formula, symmetry, case, method, remark, calculated band gap Eg [eV]
Co3Pd, "P63/mmc, no. 194", spins ferromagnetic, r²SCAN, -, 0.0
BaMg2La, "Fm-3m, no. 225", -, GW (G0W0 from PBEsol), -, 0.0
C8H6N2S6, P21/c, -, HSE06+D3(BJ), -, 1.1
Ce2O2S, "P-3m1, no. 164", +3% biaxial strain in the (0001) plane, optB86b-vdW+U, -, 1.7
PdCN2, "Cmcm, no. 63", on the lattice of NiCN2, HSE, "doubtful: a missing or small moment may come from starting with too little spin, or none", 0.0
Li2SnTe3, "Imm2, no. 44", -, HSE, -, 1.1
Hg2Pb3S3Se2, "Imm2, no. 44", -, HSE, -, 0.0
potassium hexafluorotantalate, "R-3m, no. 166", -, OFR2, -, 6.4